Simulation summary

Nb3CN2 in Immm
functional: r²SCAN
largest N–ligand distance in the first coordination shell: 2.286 angstrom

C16H8N2 in P-1, at 1.5 GPa
functional: HSE06+D3
largest N–ligand distance in the first coordination shell: 1.156 angstrom
volumetric change: -9.736 %

Mg2TaN3 (magnesium tantalum nitride) in C2/c, +0.75% uniaxial deformation along [010]
functional: HSE06
largest N–ligand distance in the first coordination shell: 2.227 angstrom
mean transverse strain ε_trans: -0.256 %

C14H14N4O4 in P-1, under biaxial strain of +1.5% in the (100) plane
functional: HSE06+D3
largest N–ligand distance in the first coordination shell: 1.415 angstrom

C6H11NO5 in P1, +0.5% uniaxial deformation along [010]
functional: r²SCAN+D3(BJ)
largest N–ligand distance in the first coordination shell: 1.052 angstrom
mean transverse strain ε_trans: -0.148 %

CClN in Pmmn, at 1.5 gigapascals
functional: HSE06+D3
largest N–ligand distance in the first coordination shell: 1.156 angstrom
volumetric change: -14.30 %

C2H9N4O4P in Cc, at 3 gigapascals
functional: HSE06+D3
largest N–ligand distance in the first coordination shell: 1.033 angstrom
volumetric change: -10.96 %

H2TeNF5 in P21, at 1.5 gigapascals
functional: rev-vdW-DF2
largest N–ligand distance in the first coordination shell: 1.032 angstrom
volumetric change: -7.573 %

C3H6N8 in P-1
functional: r²SCAN+D3(BJ)
largest N–ligand distance in the first coordination shell: 1.420 angstrom

C16H4Cl4N4 in P-1, +1% biaxial strain in the (001) plane
functional: r²SCAN+D3(BJ)
largest N–ligand distance in the first coordination shell: 1.383 angstrom
strain perpendicular to the (001) plane: -1.576 %

Hf4N (hafnium nitride) in Cmce, at 7.5 gigapascals
functional: r²SCAN
largest N–ligand distance in the first coordination shell: 2.204 angstrom
volumetric change: -4.705 %

C14H10N4O4 in P-1, at 1 gigapascals
functional: HSE06+D3
largest N–ligand distance in the first coordination shell: 1.333 angstrom
volumetric change: -7.068 %

Y8ON in C2, under biaxial strain of +3% in the (010) plane
functional: r²SCAN
largest N–ligand distance in the first coordination shell: 2.202 angstrom
strain perpendicular to the (010) plane: -3.580 %

C9H11NO3 in P1, at 2 gigapascals
functional: rVV10
largest N–ligand distance in the first coordination shell: 1.030 angstrom
volumetric change: -9.114 %

C6H10INO2 in P-1, at 4 gigapascals
functional: r²SCAN+D3(BJ)
largest N–ligand distance in the first coordination shell: 1.023 angstrom
volumetric change: -16.97 %

C31H19N3 in Cc, under biaxial strain of -1.5% in the (001) plane
functional: rVV10
largest N–ligand distance in the first coordination shell: 1.418 angstrom
strain perpendicular to the (001) plane: 2.337 %